DFT results

r²SCAN predicts that Hg5S2Se2Te (Imm2) has a density ρ of 7.689 g/cm³, an average nearest-neighbor distance ⟨d_NN⟩ of 2.640 Å, a unit-cell parameter a of 4.374 Å, a unit-cell edge length b of 4.375 Å, a cell length c of 30.53 Å and an average distance from the Hg site to its 4 nearest neighbors of 2.670 Å.